When Mn2FeTaO6 (R3) is calculated with r2SCAN, the largest atomic magnetic moment is 4.03 μB, the μ0M is 0.52 T and the min(E_non-FM) − EFM is -197 meV per magnetic atom.